Calculated properties

DFT-r2SCAN run on wurtzite-type AlN with zinc substituted on 8.33% and hafnium on 8.33% of the cation sites, zero stress, one Al40Zn4Hf4N48 SQS supercell, coherent switching path through the planar layered-hexagonal structure (remark: the same calculation in r2SCAN+rVV10 missed its lab check; real films switch at far lower fields) finished: E_c (intrinsic, max. path slope, forward) = 25.6 MV/cm, backward intrinsic coercive field (maximum-slope estimate from the switching path) = 25.2 MV/cm
DFT-PBEsol run on polar Pca2₁ phase of Hf0.5Zr0.5O2 with 6.25 cat.% Y and compensating vacancies on 1.56% of O sites, (111) epitaxial film, biaxial strain of -3%, alloy modelled by one Hf15Zr15Y2O63 SQS, spatially uniform switching where the spacer layers turn polar and the polar layers turn into spacers (remark: the same calculation in r2SCAN+rVV10 missed its lab check; real films switch at far lower fields) finished: E_c (intrinsic, max. path slope, forward) = 8.8 MV/cm, backward intrinsic coercive field (maximum-slope estimate from the switching path) = 5.4 MV/cm
DFT-r2SCAN run on Si-doped polar orthorhombic HfO2 (Pca2₁) with Si on 6.25% of cation sites, zero external stress, single Hf30Si2O64 SQS cell, concerted ferroelectric switching by O migration across the cation layers via Pbcm (remark: the same calculation in r2SCAN+rVV10 missed its lab check; real films switch at far lower fields) finished: E_c (intrinsic, max. path slope, forward) = 20.4 MV/cm, backward intrinsic coercive field (maximum-slope estimate from the switching path) = 20.3 MV/cm
DFT-PBEsol run on polar Pca2₁ phase of ZrO2 with 3.12 cat.% Sr and compensating vacancies on 1.56% of O sites, (111) epitaxial film, biaxial strain of +1%, alloy modelled by one Zr31SrO63 SQS, spatially uniform switching where the spacer layers turn polar and the polar layers turn into spacers (remark: the same calculation in r2SCAN+rVV10 missed its lab check; real films switch at far lower fields) finished: E_c (intrinsic, max. path slope, forward) = 8.0 MV/cm, backward intrinsic coercive field (maximum-slope estimate from the switching path) = 7.4 MV/cm
r2SCAN+rVV10 run on polar Pca2₁ phase of HfO2 with 9.38 cat.% Ni and compensating vacancies on 4.69% of O sites, zero stress, single Hf29Ni3O61 SQS, homogeneous polarization switching via the tetragonal phase (remark: this method missed its lab check; probably an upper bound; an electronic state is unsure; real films switch at far lower fields) finished: E_c (intrinsic, max. path slope, forward) = 11.3 MV/cm, backward intrinsic coercive field (maximum-slope estimate from the switching path) = 7.1 MV/cm
DFT-r2SCAN run on Ti-doped polar orthorhombic ZrO2 (Pca2₁) with Ti on 12.5% of cation sites, zero external stress, single Zr28Ti4O64 SQS cell, concerted ferroelectric switching by O migration across the cation layers via Pbcm (remark: the same calculation in r2SCAN+rVV10 missed its lab check; real films switch at far lower fields) finished: E_c (intrinsic, max. path slope, forward) = 12.0 MV/cm, backward intrinsic coercive field (maximum-slope estimate from the switching path) = 11.9 MV/cm
DFT-r2SCAN run on polar Pca2₁ phase of ZrO2 with 3.12 cat.% Cd and compensating vacancies on 1.56% of O sites, zero stress, single Zr31CdO63 SQS, homogeneous polarization switching via the tetragonal phase (remark: the same calculation in r2SCAN+rVV10 missed its lab check; real films switch at far lower fields) finished: E_c (intrinsic, max. path slope, forward) = 8.4 MV/cm, backward intrinsic coercive field (maximum-slope estimate from the switching path) = 6.5 MV/cm
DFT-PBEsol run on polar orthorhombic (Pca21) ZrO2 with Ca on 3.12% of the cation sites and compensating vacancies on 1.56% of the O sites, (001) film at -2% biaxial strain, one quasi-random Zr31CaO63 cell, uniform polarization reversal with oxygen crossing the cation planes, through Pbcm (remark: the same calculation in r2SCAN+rVV10 missed its lab check; real films switch at far lower fields) finished: E_c (intrinsic, max. path slope, forward) = 17.5 MV/cm, backward intrinsic coercive field (maximum-slope estimate from the switching path) = 18.2 MV/cm
DFT-PBEsol run on wurtzite AlN with Mg on 16.7% of the cation sites and V on 8.33% of the cation sites, stress-free, one quasi-random Al36Mg8V4N48 cell, uniform polarization reversal through the layered hexagonal structure (remark: the same calculation in r2SCAN+rVV10 missed its lab check; real films switch at far lower fields) finished: E_c (intrinsic, max. path slope, forward) = 19.3 MV/cm, backward intrinsic coercive field (maximum-slope estimate from the switching path) = 18.4 MV/cm
DFT-r2SCAN run on polar Pca2₁ phase of Hf0.5Zr0.5O2 with 6.25 cat.% Gd and compensating vacancies on 1.56% of O sites, (111)-oriented film at -2% epitaxial strain, biaxial, one Hf15Zr15Gd2O63 special quasirandom structure, uniform switching through the t-phase (remark: the same calculation in r2SCAN+rVV10 missed its lab check; real films switch at far lower fields) finished: E_c (intrinsic, max. path slope, forward) = 5.1 MV/cm, backward intrinsic coercive field (maximum-slope estimate from the switching path) = 6.3 MV/cm
DFT (LDA) run on polar Pca2₁ phase of Hf0.5Zr0.5O2 with 3.12 cat.% Ca and compensating vacancies on 1.56% of O sites, (001) epitaxial film, biaxial strain of 0%, alloy modelled by one Zr16Hf15CaO63 SQS, spatially uniform switching where the spacer layers turn polar and the polar layers turn into spacers (remark: the same calculation in r2SCAN+rVV10 missed its lab check; real films switch at far lower fields) finished: E_c (intrinsic, max. path slope, forward) = 9.8 MV/cm, backward intrinsic coercive field (maximum-slope estimate from the switching path) = 9.6 MV/cm
DFT (LDA) run on wurtzite-type GaN with strontium substituted on 12.5% and titanium on 12.5% of the cation sites, zero stress, one Ga36Sr6Ti6N48 SQS supercell, coherent switching path through the planar layered-hexagonal structure (remark: the same calculation in r2SCAN+rVV10 missed its lab check; real films switch at far lower fields) finished: E_c (intrinsic, max. path slope, forward) = 35.1 MV/cm, backward intrinsic coercive field (maximum-slope estimate from the switching path) = 31.7 MV/cm